Simulation summary

non-polar Pbcn phase of HfO2 with 6.25% of the cations replaced by Y and 3.12% by Mo, relaxed lattice parameters and positions (zero stress), one Hf29Y2MoO64 SQS, no configurational averaging | r2SCAN+rVV10 (remark: not checked against measurements) | smallest pseudocubic lattice constant 4.925 angstrom | pseudocubic lattice parameter bpc, with apc ≤ bpc ≤ cpc 5.210 angstrom | longest cell edge in the pseudocubic setting 5.718 angstrom